DFT results

Within PET-MAD-S 1.6 (machine-learned potential), W3TaTi4C4 (Cm) is found to have a Hill shear modulus of 98.96 GPa, a Young's modulus (Voigt–Reuss–Hill average) of 258.9 GPa, a polycrystalline Poisson's ratio ν (Hill average) of 0.308, a longitudinal wave velocity of the polycrystalline aggregate of 5.808 km/s, a S-wave velocity of the polycrystalline material of 3.058 km/s and a Debye temperature from elastic wave velocities of 436.2 K.